Simulation summary

According to DFT (LDA), Ti6HfNb2In3 (Cmmm, no. 65) has a density of states within about 0.4 eV of the Fermi energy of 1.221 states/eV per atom.
According to r2SCAN+SOC, BaPtInSn2 (Imm2) has a formation energy from the elements of -0.72 eV/atom.
At the DFT-PBEsol level, Sc2CaSnO6 (R3, no. 146) shows an elastic Debye temperature θ_D of 561.9 K.
According to DFT (r2SCAN), TaRe3 (P2/m, no. 10) has a mean distance between the rhenium site and the 8 closest atoms of 2.720 Å.
According to DFT-PBEsol, AuSb (Cmcm) has an electron-phonon coupling constant λ of 0.458 and a 300 K electron mean free path of 10.05 nm.
According to hybrid DFT (HSE06), Ba3Sc2ZrS9 (P-3m1, no. 164) has a V/N of 25.0 Å^3/atom.
According to M11, Ge2N2O (Cmc21, no. 36) has a computed bandgap energy of 9.89 eV.
At the DFT (r2SCAN) level, KCu2As2 (I4/mmm, no. 139) shows a density of states within about 0.2 eV of the Fermi energy of 0.297 states/eV per atom, an intraband plasma frequency ω_p (isotropic average) of 4.163 eV, a basal-plane Drude plasma energy ħω_p of 4.163 eV, a Drude plasma energy ħω_p along the c axis of 4.163 eV, a direction-averaged ρλ of 18.73 10⁻¹⁶ Ω m² and a resistivity–mean free path product in the basal plane of 18.68 10⁻¹⁶ Ω m².
According to DFT-PBEsol, Ta2GaC (R-3m) has a formation energy from the elements of -0.49 eV/atom.
At the optPBE-vdW level, Ca2Pd3Si (R-3m, no. 166) shows a V/N of 18.7 Å^3/atom.
According to hybrid DFT (HSE06), KHBr2 (R-3m) has a V/N of 37.4 Å^3/atom.
At the GW (G0W0@HSE06) level, MgCd2WO6 (R3) (+3% shear strain between [0001] and [11-20]) shows a computed minimum direct band gap of 4.250 eV.
According to DFT-PBEsol, BaSr2Tl3S3Cl3 (Cm, no. 8) (-1% biaxial strain in the (001) plane) has a ΔE vs. the undeformed cell of 0.934 meV per atom and a mean in-plane stress σ_∥ (positive = tensile) of -0.487 GPa.
According to DFT (LDA), LuAlBr6 (C2) has a conduction-band effective mass of 0.60 m0.
According to GW (G0W0@PBEsol), LiSc2TaO6 (R3, no. 146) has a computed minimum direct band gap of 6.392 eV.
At the DFT (r2SCAN) level, V2TaSn (Cmcm, no. 63) shows a density of states within about 0.2 eV of the Fermi energy of 0.768 states/eV per atom.
According to r2SCAN+rVV10, Co3Si2 (R-3m, no. 166) has a formation energy from the elements of -0.27 eV/atom.
At the hybrid DFT (HSE06) level, Cd3PbS4 (Pm-3m, no. 221) shows a V/N of 21.9 Å^3/atom.
At the r2SCAN+rVV10 level, Ge3Si6C (Cm, no. 8) (+3% uniaxial strain along [001]) shows a V/N of 19.1 Å^3/atom.
At the r2SCAN+D3(BJ)-ATM level, ordered Cd0.5Mg0.5S (Pmn21, no. 31) (-2.4% uniaxial strain along [001]) shows a ΔE vs. the undeformed cell of 1.132 meV per atom and a uniaxial normal stress (compression negative) of -0.606 GPa.
According to hybrid DFT (HSE06), ordered Sn0.25Si0.75O2 (Pmmm, no. 47) has a computed bandgap energy of 5.15 eV.
According to CAM-B3LYP, ordered Ge0.25Si0.75 (Pmma, no. 51) has a computed bandgap energy of 3.76 eV.
At the DFT (r2SCAN) level, AgAuTlBiCl6 (R3) shows a formation energy from the elements of -0.83 eV/atom.
According to hybrid DFT (HSE06), NbIrGa (P-62m, no. 189) has a density of states within about 0.2 eV of the Fermi energy of 0.297 states/eV per atom.
At the DFT (r2SCAN) level, Rb2CaThO4 (P2/m, no. 10) (+1.2% biaxial strain in the (010) plane) (remark: without LO-TO splitting) shows a maximum zone-center phonon frequency (no LO-TO splitting) of 521 cm^-1.
At the MGGAC level, LaGaO2S (P4mm, no. 99) (remark: doubtful) shows a directionally averaged hole effective mass (harmonic mean) of 0.827 m0.
According to r2SCAN+SOC, CaLaNiCu (Amm2, no. 38) (-4.5% uniaxial strain along [001]) has a density of states within about 0.2 eV of the Fermi energy of 0.712 states/eV per atom and an average v_F of 3.531 10⁵ m/s.
Experiment gives unstrained InGaZnO4 (R-3m) a band gap of 3.5 eV (single crystal). According to hybrid DFT (HSE06), InGaZnO4 (R3m, no. 160) (-2% biaxial strain in the (0001) plane) has a computed bandgap energy of 2.98 eV.
At the PET-OMat-S (machine-learned potential) level, CaSiAs2 (I-42d) (remark: doubtful: the cell is unstable against strain in DFT) shows an elastic stiffness coefficient c11 of 112.6 GPa, an elastic stiffness coefficient c12 of 44.84 GPa, an elastic stiffness coefficient c13 of 34.34 GPa, an elastic stiffness coefficient c33 of 37.69 GPa and an elastic stiffness coefficient c44 of 15.93 GPa.
According to hybrid DFT (HSE06), Rh4NiIrAl6 (I4/mmm, no. 139) has a computed bandgap energy of 0.00 eV.
According to MACE-MPA-0+D3(BJ) (machine-learned potential), Sr2ZnO3 (Pnma, no. 62) has a V/N of 14.7 Å^3/atom.
According to r2SCAN+D3(BJ)-ATM, Zr3V2Zn (P4/mmm, no. 123) (on the lattice of Zr3Ti2Zn) has a density of states within about 0.2 eV of the Fermi energy of 1.540 states/eV per atom.